Calculated properties

## aqueous cleavage of the Si-Br bond of Si(SiH3)3-Br (a cluster model of silicon after a halogen's etch) by HO2⁻ (keeping its O-O bond), 1 M etchant, 3 more waters treated explicitly, associative channel
r2SCAN-D4/SMD//B3LYP-D4 results
remark: this method missed its lab check; no saddle was found, so a constrained structure stands in for it
Gibbs free energy of the first transition state (Si-O bond formation) relative to the separated reactants at 25 °C: 19.8 kJ mol⁻¹
Gibbs energy of the Si–Br cleavage transition state (TS2) at 25 °C measured from the reactants at infinite separation: -55.1 kJ mol⁻¹

## SiF₃–SbH₂ cluster model of Sb-doped silicon with its Si–Sb bond cleaved by OH⁻ in aqueous solution, 1 M etchant, 3 more waters treated explicitly, associative channel
LC-ωPBE-D3(BJ)/SMD//B3LYP-D4 results
remark: this method missed its lab check; no saddle was found, so a constrained structure stands in for it
Gibbs energy of activation for TS1 measured from the separated reactants (Si-O formation and H transfer, 25 °C): 35.8 kJ mol⁻¹

## reaction in which H₂O₂ in water oxidizes the silicon–germanium bond of the SiGe model cluster SiH₂(GeH₃)-GeH₃, extra explicit H2O: 6, etchant: 1 mol/L, reaction type: multistep oxidation
ωB97M-V/C-PCM//B3LYP-D4 results
remark: this method missed its lab check; in ωB97M-V/SMD it lies below a neighboring minimum, so is no barrier from that side
Gibbs energy of activation for TS1 measured from the separated reactants (Si-O formation and H transfer, 25 °C): 92.9 kJ mol⁻¹

## Si–Si bond scission by HF₂⁻ in water for the silicon model cluster SiF₃–Si(OH)₃, 1 M etchant, 3 more waters treated explicitly, associative channel
ωB97M-V/SMD//B3LYP-D4 results
remark: this method missed its lab check; in ωB97M-V/SMD it lies below a neighboring minimum, so is no barrier from that side
Gibbs free energy of the first transition state (Si-F bond formation) relative to the separated reactants at 25 °C: -0.9 kJ mol⁻¹

## aqueous Si-N bond rupture in the Si(OSiH₃)₂(NH₂)-NHSiH₃ cluster model of Si oxynitride with H₂PO₄⁻ as the etching species, 1 M etchant, 3 more waters treated explicitly, associative channel
PBE0-D3(BJ)/SMD//B3LYP-D4 results
remark: this method missed its lab check; no saddle was found, so a constrained structure stands in for it
Gibbs free energy of the first transition state (Si-O bond formation) relative to the separated reactants at 25 °C: 39.9 kJ mol⁻¹

## the aqueous cleavage of the Si-O bond of Si(CH3)2(OH)-OH (a cluster model of a low-k organosilicate) by acid hydrolysis with H3O⁺, 3 further explicit waters, etchant at 1 mol/L, associative path
DLPNO-CCSD(T)/CBS//B3LYP-D4 plus ωB97M-V/SMD solvation results
remark: this method missed its lab check; in ωB97M-V/SMD it lies below a neighboring minimum, so is no barrier from that side; probably too high, as the hydronium must stay beside the bond
Gibbs energy of activation for TS1 measured from the separated reactants (Si-O formation and H transfer, 25 °C): 77.9 kJ mol⁻¹
ΔG(separated reactants → TS2) for Si–O bond cleavage with transfer of hydrogen at 25 °C: 76.8 kJ mol⁻¹

## aqueous oxidation of the SiF-Si back bond at a corner site of an H-capped Si10 cluster modelling silicon (111), by HO₂⁻, extra explicit H2O: 3, etchant: 1 mol/L, reaction type: multistep oxidation
ωB97M-V/SMD//B3LYP-D4 results
remark: this method missed its lab check; no saddle was found, so a constrained structure stands in for it
Gibbs free energy of the first transition state (Si-O bond formation) relative to the separated reactants at 25 °C: 35.8 kJ mol⁻¹

## Si–N bond cleavage by aqueous OH⁻ in the silicon nitride cluster model SiF₃-N(SiH₃)₂, no additional explicit waters, 1 M etchant, associative pathway
r2SCAN-D4/SMD//B3LYP-D4 results
remark: this method missed its lab check; no saddle was found, so a constrained structure stands in for it; with so few waters the separated reactants lie too high, so the etchant seems too reactive
Gibbs free energy of the first transition state (Si-O bond formation) relative to the separated reactants at 25 °C: 20.8 kJ mol⁻¹

## the aqueous cleavage of the Al-O bond of Al(OH)2(H2O)-OSi(OH)3 (a cluster model of a silicate of Al) by Cl⁻, 3 further explicit waters, etchant at 1 mol/L, a path on which the metal first binds the new group
PBE0-D3(BJ)/SMD//B3LYP-D4 results
remark: this method missed its lab check; includes the metal's uptake of water; the metal may hold too few waters; forms with a further bridge, which can be much lower, were left out
Gibbs energy of activation for TS1 measured from the separated reactants (Al-Cl formation and H transfer, 25 °C): 20.4 kJ mol⁻¹

## breaking of the Si-O bond in a cluster model of SiO₂, SiF₃-OSiH₃, on reaction with HF in the aqueous phase, 1 M etchant, 6 more waters treated explicitly, associative channel
PBE0-D3(BJ)/SMD//B3LYP-D4 results
remark: this method missed its lab check; no saddle was found, so a constrained structure stands in for it
Gibbs free energy of the first transition state (Si-F bond formation) relative to the separated reactants at 25 °C: 34.6 kJ mol⁻¹

## H₃PO₄-promoted Si–O bond cleavage by water in the hafnium silicate cluster Si(OH)₃-OHf(OH)₃ in aqueous solution, 1 M etchant, 3 more waters treated explicitly, associative channel
ωB97M-V/SMD//B3LYP-D4 results
remark: this method missed its lab check; in ωB97M-V/SMD it lies below a neighboring minimum, so is no barrier from that side; includes the metal's uptake of water; the metal may hold too few waters; forms with a further bridge, which can be much lower, were left out
Gibbs activation energy ΔG‡ of TS1 measured from the separate reactants (2 H transfers with formation of the Si-O bond, 25 °C): -1.1 kJ mol⁻¹
Gibbs energy of the Si–O cleavage transition state (TS2) at 25 °C measured from the reactants at infinite separation: -5.9 kJ mol⁻¹

## the aqueous cleavage of the Ge-Ge bond of GeH(GeH3)(OH)-GeH3 (a cluster model of germanium) by water (helped by NH3), 3 further explicit waters, etchant at 1 mol/L, associative path
ωB97M-V/C-PCM//B3LYP-D4 results
remark: this method missed its lab check; in ωB97M-V/SMD it lies below a neighboring minimum, so is no barrier from that side
Gibbs energy of activation for TS1 measured from the separated reactants (Ge-O formation and H transfer, 25 °C): 53.4 kJ mol⁻¹

## reaction in which H₂O₂ in water oxidizes the gallium–arsenic bond of the GaAs model cluster Ga(OH)₂(H₂O)-AsH₂, extra explicit H2O: 3, etchant: 1 mol/L, reaction type: multistep oxidation
LC-ωPBE-D3(BJ)/SMD//B3LYP-D4 results
remark: this method missed its lab check; includes the metal's uptake of water; the metal may hold too few waters
Gibbs energy of the first transition state relative to the separated reactants (Ga-O forms, Ga-O breaks and 3 H transfers, 25 °C): 38.2 kJ/mol
ΔG(separated reactants → intermediate) at 25 °C, with the bond still intact and a new ligand other than water on the metal: 5.2 kJ mol⁻¹
Gibbs energy of the second transition state relative to the separated reactants (Ga-O forms, As-O forms, Ga-As breaks and O-O breaks, 25 °C): 140.7 kJ/mol

## the aqueous oxidation of the Si-H bond of Si(SiH3)F2-H (a cluster model of silicon) by ClO⁻, 3 further explicit waters, etchant at 1 mol/L, multistep oxidation
ωB97M-V/C-PCM//B3LYP-D4 results
remark: this method missed its lab check; no saddle was found, so a constrained structure stands in for it
Gibbs free energy of the first transition state (Si-O bond formation) relative to the separated reactants at 25 °C: 29.8 kJ mol⁻¹

## the aqueous cleavage of the Si-O bond of SiF3-OAl(OH)3⁻ (a cluster model of a silicate of Al) by F⁻, 3 further explicit waters, etchant at 1 mol/L, associative path
r2SCAN-D4/SMD//B3LYP-D4 results
remark: this method missed its lab check; in ωB97M-V/SMD it lies below a neighboring minimum, so is no barrier from that side; continuum solvation is poor at so high a charge; includes the metal's uptake of water; the metal may hold too few waters; forms with a further bridge, which can be much lower, were left out
Gibbs free energy of the first transition state (Si-F bond formation) relative to the separated reactants at 25 °C: 29.1 kJ mol⁻¹

## hydrolysis of the Si-Si bond in Si(OH)₃-SiH(SiH₃)₂ (a cluster model of silicon) in aqueous solution, associative reaction in pure water with 3 more waters included explicitly
r2SCAN-D4/SMD//B3LYP-D4 results
remark: this method missed its lab check; in ωB97M-V/SMD it lies below a neighboring minimum, so is no barrier from that side
Gibbs free energy of the first transition state (Si-O bond formation) relative to the separated reactants at 25 °C: 53.5 kJ mol⁻¹
Gibbs energy ΔG of transition state 3 (hydrogen transfer step) with respect to infinitely separated reactants at 25 °C: 28.4 kJ mol⁻¹

## Ge-Si bond breaking by HF₂⁻(aq) in SiGe modeled as a Ge(SiH₃)(OH)F-SiH₃ cluster, 1 M etchant, 3 more waters treated explicitly, associative channel
PBE0-D3(BJ)/SMD//B3LYP-D4 results
remark: this method missed its lab check; no saddle was found, so a constrained structure stands in for it
Gibbs activation energy ΔG‡ of TS1 measured from the separate reactants (2 H transfers with formation of the Ge-F bond, 25 °C): 35.7 kJ mol⁻¹

## the aqueous cleavage of the Si-Ge bond of Si(OH)F2-GeH3 (a cluster model of SiGe) by F⁻, 3 further explicit waters, etchant at 1 mol/L, associative path
LC-ωPBE-D3(BJ)/SMD//B3LYP-D4 results
remark: this method missed its lab check; in ωB97M-V/SMD it lies below a neighboring minimum, so is no barrier from that side
Gibbs free energy of the first transition state (Si-F bond formation) relative to the separated reactants at 25 °C: 22.4 kJ mol⁻¹
Gibbs energy ΔG of transition state 3 (hydrogen transfer step) with respect to infinitely separated reactants at 25 °C: 52.0 kJ mol⁻¹
ΔG(TS4) vs. separated reactants (H transfer, 25 °C): 55.7 kJ mol⁻¹

## aqueous-phase reaction in which peroxyacetic acid oxidizes the Ge-Ge bond of the germanium model cluster Ge(GeH₃)(OH)₂-GeH₃, extra explicit H2O: 3, etchant: 1 mol/L, reaction type: multistep oxidation
r2SCAN-D4/SMD//B3LYP-D4 results
remark: this method missed its lab check
Gibbs energy of activation for TS1 measured from the separated reactants (Ge-O formation and H transfer, 25 °C): 64.7 kJ mol⁻¹
ΔG_IM relative to the sum of the isolated reactants (adduct intermediate, T = 25 °C): 26.6 kJ mol⁻¹
Gibbs energy of the second transition state relative to the separated reactants, 2 Ge-O bonds form, Ge-Ge breaks and O-O breaks, 25 °C: 50.7 kJ mol⁻¹

## scission by aqueous HF₂⁻ of the Ta–N bond in a TaO(OH)₂-NHTaO(OH)₂ cluster modeling the oxidized surface of tantalum nitride, microsolvated by 3 extra waters, 1 mol/L etchant, metal binds the entering ligand first
ωB97M-V/C-PCM//B3LYP-D4 results
remark: this method missed its lab check; includes the metal's uptake of water; the metal may hold too few waters; forms with a further bridge, which can be much lower, were left out
Gibbs free energy of the first transition state (Ta-F bond formation) relative to the separated reactants at 25 °C: -135.0 kJ mol⁻¹
ΔG(INT1) at 25 °C relative to separated reactants (scissile bond intact, incoming non-water ligand coordinated to the metal): -208.3 kJ mol⁻¹
ΔG(separated reactants → TS2) for Ta–F bond formation with transfer of H at 25 °C: -159.7 kJ mol⁻¹
Gibbs energy of the 2nd intermediate with respect to the infinitely separated reactants at 25 °C (bond retained, new group other than water coordinated to the metal): -231.5 kJ mol⁻¹
G(TS3, Ta-N breaking) − ΣG(isolated reactants) at 25 °C: -180.6 kJ mol⁻¹

## the aqueous cleavage of the Si-N bond of Si(OSiH3)3-NHSiH3 (a cluster model of silicon oxynitride) by HO2⁻ (keeping its O-O bond), 3 further explicit waters, etchant at 1 mol/L, associative path
ωB97M-V/SMD//B3LYP-D4 results
remark: this method missed its lab check
Gibbs free energy of the first transition state (Si-O bond formation) relative to the separated reactants at 25 °C: 26.2 kJ mol⁻¹
Gibbs energy change from the separated reactants to the first intermediate (adduct) at 25 °C: 0.1 kJ mol⁻¹
ΔG(IM2) relative to isolated reactants (adduct, T = 25 °C): 29.6 kJ mol⁻¹
relative Gibbs energy of the post-reaction complex (25 °C, separated reactants as zero): -16.1 kJ mol⁻¹

## aqueous-phase scission of the germanium–silicon bond in Ge(OH)₂F-SiH₃ (a molecular model for SiGe) by the F⁻ ion, 1 M etchant, 3 more waters treated explicitly, associative channel
r2SCAN-D4/SMD//B3LYP-D4 results
remark: this method missed its lab check
Gibbs free energy of the first transition state (Ge-F bond formation) relative to the separated reactants at 25 °C: 4.2 kJ mol⁻¹